DFT results

Q: What does DFT (PBEsol) give for the band of the O-H stretch of OH bonded to Si (one mode per cell) at the reacting site after the step O-H* + O-HfI3* → (O)2HfI2* + HI (earlier: HfI4 binds at O-H and loses I as HI) on a-SiO2 surface at a coverage of 4.1 OH/nm² (cell covering 1.5 square nanometres) (remark: not checked against measurements; one small patch, and a learned potential made the glass; the product may have lower forms)?
A: The infrared intensity I⊥ (per cell, field perpendicular to the surface plane) is 27 km/mol.

Task: estimate the DFT (PBEsol) result for the band of the antisymmetric Ge-H stretch of GeH3 bonded to Si (2 modes per cell) at the reacting site after the step Ge2H6(g) → GeH3* + GeH3* (at the two atoms of one dimer (bare Si and bare Sn)) on otherwise H-covered Si(001)-2×1 (2.4 nm² cell) (remark: not checked against measurements; the product may have lower forms).
Answer: infrared intensity I⊥ (per cell, field perpendicular to the surface plane) 8.7 km/mol